Calculated properties

isolated Au adatom on strained Ti(0001) (in-plane εxx = εyy = −1.5%); DFT-PBEsol (remark: the program warned about an electronic state); nearest Ti neighbor distance in the transition-state geometry of the most favorable hop 2.60 Å; adatom z coordinate at the saddle point of the easiest hop, with the clean surface's topmost atom at z = 0 1.94 Å; Hirshfeld spin moment (absolute value) of the diffusing adatom at the top of the lowest hopping barrier 0.01 Bohr magnetons
Pb adatom on bare TiN(111), Ti-terminated; rev-vdW-DF2 (remark: the program warned about an electronic state); nearest Ti neighbor distance in the transition-state geometry of the most favorable hop 2.88 Å; adatom z coordinate at the saddle point of the easiest hop, with the clean surface's topmost atom at z = 0 2.42 Å; Bader charge at the transition state of the lowest-barrier hop -0.41 e; Hirshfeld spin moment (absolute value) of the diffusing adatom at the top of the lowest hopping barrier 0.10 Bohr magnetons